Computed values

orthorhombic Ba3La (space group Cmmm, no. 65); PET-OMat-S (machine-learned potential); formation energy: 0.13 eV atom⁻¹
monoclinic Re2MoS5Te (space group Cm, no. 8); rev-vdW-DF2; formation energy: -0.55 eV atom⁻¹
orthorhombic SrN6 (space group Fddd, no. 70); r2SCAN+D3(BJ); formation energy: -0.27 eV atom⁻¹; vs measured: formation enthalpy = 6.8 kJ/mol
Zn3CdSSeTe2 (space group Cm); MACE-MPA-0 (machine-learned potential); formation energy: -0.57 eV atom⁻¹